First-principles data

ZrHf3 [No. 44] | PBE | density of states within about 0.4 eV of the Fermi energy 0.960 states/eV per atom | ħω_p (directional average) 3.910 eV | product of resistivity and electron mean free path, averaged over directions 14.71 10⁻¹⁶ Ω m² | ΔE_mix vs. P63/mmc Hf and P63/mmc Zr 1.293 meV per atom
ZrHfC2 [No. 123] | SevenNet-0 (machine-learned potential) | volume per atom 13 Å³/atom
ZrS2, Br_S in a sheet, 1/24 substitution | PBEsol (remark: doubtful) | vacuum work function 5.3 eV
Ge [No. 194] | PBE (remark: doubtful) | density of states within about 0.4 eV of the Fermi energy 0.456 states/eV per atom
BaCa2F6 [Immm], (010) surface, 8.7 Å film | PBE | E_vac − E_CBM 2.1 eV
SnSeS [No. 74], (110)-oriented surface, 8.0 Å thick film | PBEsol | E_vac − E_VBM 5.8 eV
fluorite-type NiSi2, (110)-oriented surface, 7.6 Å thick film | PET-OMat-S (machine-learned potential) | surface energy γ 1.1 J/m²
α-quartz GeO2 [No. 152], neutral V_O, 27-site supercell, μ_Ge at the Ge-rich limit | PBE (remark: doubtful: it includes the strain energy of another functional's geometry) | E_form 0.5 eV
NbTi2Hf2C3N2 [No. 44] | LDA | density of states within about 0.4 eV of the Fermi energy 0.313 states/eV per atom
Hf2ScKO6 [No. 25] | PBE | E_form -3.1 eV atom⁻¹
W3VTi6Si6 [No. 149] | PET-MAD-S 1.6 (machine-learned potential) | transverse acoustic velocity vT in polycrystalline form 3.760 km/s | elastic Debye temperature θD 505.2 K
Pt2FeMo [No. 123], (110)-oriented surface, 5.7 Å thick film | PBEsol | average nearest-neighbor distance ⟨dNN⟩ 2.648 Å | z_max − z_min of the slab's atomic positions 3.740 Å | smallest interatomic separation 2.634 Å
InSb, (110) film, about 12 Å thick | PBEsol | calculated lowest direct bandgap 0.595 eV
Ru5CoLu2B4 [No. 65] | PBEsol | volume per atom 12 Å³/atom
NbMoS2Se2 [P3m1], neutral Se vacancy (site 2 of 4), 36-atom cell, from the pure elements | PET-OMAD-S (machine-learned potential) (remark: doubtful: it includes the strain energy of another functional's geometry) | E_form 3.1 eV
Ti2GeSi3 [C2], (100) surface, 6.3 Å film | LDA | calculated band gap Eg 0.0 eV
Al2CoIr [No. 123], neutral V_Co, pure-element reservoirs, 32-atom supercell | PBEsol | E_form 1.1 eV
CdPbTe2 [No. 166], (11-20)-oriented surface, 4.4 Å thick film | LDA | E_vac − E_VBM 5.0 eV
AlIn2Sb2As [No. 156] | TPSS | calculated electronic gap between occupied and empty levels 0.000 eV
MnP-type NiSi [No. 62], (100)-oriented surface, 10.2 Å thick film | PBE | vacuum work function 4.7 eV; vs measured: NiSi (Pnma): work function = 4.82 eV
BaLi2Si [No. 59], (100)-oriented surface, 4.7 Å thick film | PBE | E_vac − E_VBM 2.4 eV
Pt2Ni3Cu, (001) film, about 12 Å thick ({101} on the underlying tetragonal axes), with Ir for the outermost Ni | PBE | vacuum work function 5.4 eV
InAlO3 [R3c], (11-20) surface, 5.2 Å film | PBE+D3 | E_vac − E_VBM 6.5 eV
Cu5Au, (001) thin film, film thickness ~13 Å, {111}-oriented with respect to the parent cubic axes, Mg in place of the outermost Cu | WC | density of states within about 0.2 eV of the Fermi energy 0.358 states/eV per atom
orthorhombic SiP2 [No. 55] | LDA | direction-averaged hole mass mh (harmonic mean) 0.645 m0
MoWSe2Te2 [No. 156], Sc_W, 1/4 substitution | r2SCAN+D3(BJ) | net magnetic moment of the simulation cell (spin only) 0.999 Bohr magnetons | maximum spin magnetic moment on a single atom 0.174 Bohr magnetons
Bi4Te3S3, isolated sheet | PBE+rVV10L (remark: doubtful: it includes the strain energy of another functional's geometry) | E_form -0.2 eV atom⁻¹
LiNbO3-type TaLiO3, (11-20)-oriented surface, 5.2 Å thick film | PBE | E_vac − E_VBM 6.3 eV
HfTaN2 [P-6m2], (11-20) surface, 7.5 Å film | PBE (remark: doubtful: it includes the strain energy of another functional's geometry) | surface energy γ 2.4 J/m²
PtSeTe [No. 156] | r2SCAN+D3(BJ) | density of states within about 0.4 eV of the Fermi energy 0.285 states/eV per atom
InAl2NP2 [No. 6] | PBE0 | calculated band gap Eg 1.7 eV
InScN2 [No. 166], O_N, +1.2% biaxial strain in the (0001) plane (cubic {111}), 1 in 14 substituted | PBE (remark: doubtful: it includes the strain energy of another functional's geometry) | substitution energy -1.6 eV